DFT results

Task: estimate the r2SCAN result for C at the Ir(111)/TaN(0001) coincidence interface with N-terminated WC-type TaN (Ir-site substitutional solute 0.5 Å off the interface plane, 1 solute per 1.02 nm², 16:13 surface-cell ratio, 13.9° in-plane rotation, TaN under 2.7% and 2.7% strain) (remark: not checked against measurements; an idealized interface, with no sites tried inside the TaN; the solute relaxes over 1 Å off that site).
Answer: solute trapping energy relative to an interstitial site in bulk Ir, negative if trapped -1.46 eV